Calculated properties

Formula, Case, Theory, Shortest bond length Zr-O [Å], Longest bond length Zr-O [Å], Bond length Zr-I (to the adsorbate) [Å]
bare m-ZrO2(-111) surface, "surface Zr atom (bonded to 6 O, and to I of the adsorbate; 1.4 Å below the adsorbate-free surface's top heavy atom; one of 4 alike) beside intact adsorbed HfI4, adsorption density 0.75 nm⁻²", r²SCAN+rVV10, 2.10, 2.20, 3.06